Calculations on MoCrB (Pnma) with r2SCAN yield an absorption of a small sphere in water (400 to 700 nm) of 11 μm²/μm³ and an absorption of a small sphere in water (700 to 1350 nm) of 4.5 μm²/μm³.